crystal & case & method & remark & minimum harmonic wavenumber among the band's modes [cm-1] & harmonic wavenumber of the highest mode in the band [cm-1] \\
\hline
α-cristobalite SiO$_2$(101) with a single-silanol density of 4.9 nm⁻² & band of the twist of CH2 bonded to C and Ru (mixed with the rock of CH2 bonded to C and Ru; 2 modes per cell) at the reacting site after the step O-H* + Ru(EtCp)(dmpd) → O-Ru(dmpd)* + EtCpH (dmpd = 2,4-dimethylpentadienyl), 1.6 nm² cell & r2SCAN+rVV10 & such values missed their lab check in r2SCAN+rVV10; the product may have lower forms & 832 & 858 \\